First-principles data

According to r2SCAN+rVV10, an Al_Zn center in BeZn3S4 in P-43m (1 in 12) has a substitutional energy of 1.64 eV.